r2SCAN + T-matrix and Boltzmann transport run on 4H-SiC [P63mc], interstitial Au, 4H polytype, charge +1, no free-carrier scattering, averaged over directions (remark: this method missed its lab check on dopants that give free carriers; the defect's scattering is probably a little low; rough, as a distortion around the defect is nearly unstable; its structure depends on the supercell's size) finished: critical defect density nc for a 10% loss of lattice thermal conductivity (LTC) at room temperature = 1.3e+18 cm⁻³, critical defect density nc for a 50% loss of lattice thermal conductivity (LTC) at room temperature = 2.2e+19 cm⁻³
PBEsol (partly with r2SCAN force constants) + T-matrix and Boltzmann transport run on rhombohedral GaInZnO4 [R3m, no. 160], P dopant on a Zn site, ordered approximant, +3 charged defect, excl. free-carrier scattering, directional avg. (remark: the same calculation in r2SCAN missed its lab check on dopants that give free carriers; the defect's scattering is probably a little low; the real, disordered material conducts heat much less well) finished: critical defect density nc for a 50% loss of lattice thermal conductivity (LTC) at room temperature = 4e+20 cm⁻³
r2SCAN + T-matrix and Boltzmann transport run on wurtzite ZnO [P63mc, no. 186], B dopant on an O site, B shifted off its lattice site (interstitial-like, adjacent vacancy), net defect charge +3, no phonon scattering by carriers, direction-averaged (remark: this method missed its lab check on dopants that give free carriers; the defect's scattering is probably a little low) finished: critical defect density nc for a 10% loss of lattice thermal conductivity (LTC) at room temperature = 3.5e+18 cm⁻³, critical defect density nc for a 50% loss of lattice thermal conductivity (LTC) at room temperature = 5.1e+19 cm⁻³